First-principles data

1. WSi (Pm-3m), on the lattice of RuSi: PBEsol mean distance to the nearest neighbour 2.520 Å, mean distance from the W site to its 8 nearest neighbours 2.520 Å
2. BaHg (R3̄m, No. 166): PBEsol mean distance to the nearest neighbour 3.533 Å, mean distance from Ba to its 8 nearest neighbours 3.541 Å